Computed values

[a learned potential, on a structure that the potential relaxed and DFT didn't] Gd3As5O12 (I-43m): V_MLIP (MLIP-relaxed geometry, not DFT-relaxed) = 14.61 Å^3/atom, MLIP formation energy (MLIP-relaxed structure, no DFT relaxation) = -2.374 eV atom⁻¹, machine-learned force field energy above the hull of competing phases (MLFF-optimised geometry, not optimised by DFT) = 74 meV per atom